DFT results

monoclinic Zr$_{5}$O$_{2}$N$_{5}$ (C2/m, No. 12), (101) slab
functional: RPBE
RPBE-calculated hydrogen adsorption energy ΔE_H*: -0.553 eV

monoclinic SnIrS (P2$_{1}$/c, No. 14), (001) slab
functional: r2SCAN
specific surface energy: 1.1 J/m^2

MgSiTe4Tl2 (No. 121)
functional: r2SCAN
E$_{form}$: -0.5 eV atom⁻¹

orthorhombic Re$_{2}$Rh (Cmcm, No. 63)
functional: r²SCAN+rVV10
bulk modulus: 373 GPa

Zr8N5 (C2/m)
functional: r2SCAN
E$_{form}$: -1.5 eV atom⁻¹

monoclinic FeSbSe (P2$_{1}$/c, No. 14)
functional: HSE06
calculated direct gap E$_{g}$^dir: 1.43 eV
calculated energy gap including spin-orbit interaction: 1.15 eV

cubic CoIrBe$_{2}$ (Fm$\bar{3}$m, No. 225)
functional: r2SCAN
max. atomic moment: 1.37 μ_B
spontaneous magnetization: 0.00 T
magnitude of the spin polarisation P at the Fermi energy: 0.00 %
ferromagnetic stabilization energy relative to the lowest competing magnetic order: -39 meV per magnetic atom

orthorhombic Li$_{2}$Ag$_{5}$Cd (Pbam, No. 55), (201) slab
functional: r2SCAN
work function Φ: 4.1 eV

monoclinic RhGa$_{15}$Ge$_{4}$Sb$_{8}$Te$_{4}$ (Cm, No. 8)
functional: r²SCANh
cell volume per atom: 27 Å³ per atom

triclinic Ca$_{7}$Zn$_{24}$PdO$_{32}$ (P1, No. 1), ($\bar{1}$11) slab
functional: r2SCAN
specific surface energy: 0.8 J/m^2

orthorhombic Al$_{2}$GeO$_{5}$ (Cmcm, No. 63)
functional: HSE06
calculated energy gap: 6.0 eV

hexagonal KNaS$_{2}$ (P6$_{3}$/mmc, No. 194)
functional: DD-r²SCANH
calculated energy gap: 3.6 eV

monoclinic K$_{2}$Ni$_{3}$F$_{8}$ (C2/m, No. 12)
functional: r²SCAN+U
remark: the magnetic order is undecided
net magnetization: 0.5 μ_B/atom

triclinic La$_{17}$Sn$_{6}$ReO$_{36}$ (P1, No. 1)
functional: r2SCAN
calculated energy gap: 0.8 eV

Ti2GaN (P63/mmc)
functional: r²SCAN, at 300 K with vibrations
equilibrium volume at room temperature (r2SCAN + phonons): 13.03 Å³ per atom

triclinic Nb$_{48}$FeSi$_{15}$ (P1, No. 1), (101) slab
functional: r2SCAN
specific surface energy: 2.6 J/m^2

rhombohedral Tl$_{2}$PbBe$_{2}$F$_{8}$ (R$\bar{3}$m, No. 166), (11$\bar{2}$0) slab, against: GaAs
functional: r²SCAN+rVV10
remark: the crystal distorts in a learned potential
ionization potential (semilocal DFT): 7.72 eV
semilocal EA: 2.72 eV

orthorhombic ZrNiIr (Imma, No. 74), (121) slab, no spin
functional: r2SCAN
work function Φ: 4.3 eV

tetragonal TiPd$_{3}$In (P4/mmm, No. 123)
functional: r2SCAN
net magnetization: 0.0 μ_B/atom

monoclinic ScTi$_{4}$N$_{5}$ (C2/m, No. 12), (31$\bar{2}$) slab
functional: r2SCAN
work function Φ: 2.6 eV

MoB3 (R-3m), dilute C solute
functional: r2SCAN
solution energy of C on the B site: 1.27 eV
ΔH$_{sol}$(C on B site) at saturation: 1.96 eV
misfit volume of substitutional carbon on the boron sublattice: -1.8 Å³

monoclinic Ca$_{2}$Al$_{2}$Ge$_{3}$ (C2/m, No. 12)
functional: r2SCAN
cell volume per atom: 23 Å³ per atom

monoclinic MnIr$_{8}$As$_{23}$ (Pm, No. 6)
functional: r2SCAN
cell volume per atom: 19 Å³ per atom

orthorhombic Zn$_{2}$GeAs$_{4}$ (Pnma, No. 62)
functional: r2SCAN
bulk modulus: 59 GPa

Cu2GeTe2S (Cc)
functional: r²SCAN+rVV10
mass density: 5.75 g/cm^3
E$_{hull}$ (compound itself excluded from the hull): 69 meV atom⁻¹
cohesive energy: 3.55 eV atom⁻¹

CaV2O6 (C2/m)
functional: HSEsol
cell volume per atom: 14 Å³ per atom

monoclinic MgZn$_{31}$O$_{16}$Se$_{16}$ (C2, No. 5)
functional: r²SCANh
cell volume per atom: 16 Å³ per atom

alpha-Cs2MoO4 (Pnma)
functional: r2SCAN
depth of the electron polaron state below the conduction band minimum: 2.23 eV
stabilization energy due to electron self-trapping: 1.01 eV

tetragonal Zr$_{3}$GeO$_{8}$ (I$\bar{4}$2m, No. 121)
functional: PBEsol
weighted surface energy of the Wulff shape: 1.46 J/m^2
area fraction of the dominant facet family in the Wulff shape: 36 %
flatness of the equilibrium crystal shape: 1.12
elongation ratio of the Wulff shape: 1
sphericity of the equilibrium crystal shape: 0.959
nanoparticle formation energy (size 5 nm): -2.958 eV atom⁻¹

Nd2Te (I4/mmm)
functional: r²SCAN+rVV10
cell volume per atom: 30 Å³ per atom

orthorhombic Y$_{7}$Cu$_{2}$Te$_{2}$ (Imm2, No. 44)
functional: r2SCAN
remark: the magnetic order is undecided
net magnetization: 0.0 μ_B/atom

tetragonal Mg$_{2}$TiO$_{4}$
functional: r2SCAN
cell volume per atom: 11 Å³ per atom